compound, symmetry, case, functional, remark, energy of formation [eV]
alpha-quartz germanium dioxide, -, "neutral vacancy on the O sublattice, 27-atom cell, Ge-rich", DFT-PBEsol, -, 0.68
monoclinic AsIn₅P₂Sb₂, "Cm, #8", "neutral Sb on the In site (next to 3 P and 1 Sb), 30-atom cell, from the pure elements", DFT-r2SCAN, -, 1.89
rhombohedral Ga₃O₆Sc, "R3, #146", "neutral vacancy on the Ga sublattice (site 3 of 3), 40-atom cell, from the pure elements", PET-OMat-S (machine-learned potential), -, 9.00
rhombohedral AgAu₃, "R-3m, #166", "neutral vacancy on the Ag sublattice, 32-atom cell, Au-rich", DFT-PBE, doubtful: it includes the strain energy of another functional's geometry, 0.73
PtTe2, P-3m1, "neutral O interstitial, 27-atom cell, Te-rich", r2SCAN+D3(BJ), -, -0.08
trigonal GePdTi, "P31m, #157", "neutral Pd on the Ge site (next to 6 Pd and 3 Ti), 27-atom cell, from the pure elements", DFT-PBEsol, -, 1.46
tetragonal aluminum phosphide (AlP), "I-4m2, #119", "neutral H interstitial defect, under -2% of biaxial strain in the (001) plane, 32-atom cell, Al-rich", DFT-PBEsol, -, 1.87
InGaAl2N4, P2221, "neutral Al vacancy (site 2 of 2), 32-atom cell, from the pure elements", PET-OMat-S+D3(BJ) (machine-learned potential), -, 9.42
orthorhombic MoNb₂ReS₈, "Pmm2, #25", "neutral Mo on the Nb site (site 1 of 2), 24-atom cell, from the pure elements", r2SCAN+rVV10, doubtful: it includes the strain energy of another functional's geometry, 0.55
monoclinic CHf₂N, "C2/m, #12", "neutral vacancy on the Hf sublattice (site 1 of 3), 24-atom cell, from the pure elements", DFT-r2SCAN, doubtful: it includes the strain energy of another functional's geometry, 6.23
orthorhombic O₆Si₂Ti, "C222, #21", "neutral vacancy on the Si sublattice, 36-atom cell, from the pure elements", DFT-r2SCAN, doubtful: it includes the strain energy of another functional's geometry, 14.35
monoclinic AlAs₆GaIn₄, "Cm, #8", "neutral vacancy on the As sublattice (site 3 of 4), 36-atom cell, from the pure elements", DFT-r2SCAN, -, 2.82